Computed values

Compound & Symmetry & Case & Theory & Result \\
\hline
Hf$_4$InC$_2$Sb (11$\bar{2}$0) surface & P$\bar{6}$m2, #187 & d$_{slab}$ = 5.0 Å & DFT (r2SCAN) & workfunction 3.8 eV \\
Zr$_3$Au$_3$Cu$_2$ & P$\bar{6}$2m, #189 & Hf-for-Zr substitution (Hf$_{Zr}$), 1-in-9 replacement & DFT (PBEsol) & electronic DOS in a window of about ±0.4 eV centered on the Fermi energy 0.882 states/eV per atom \\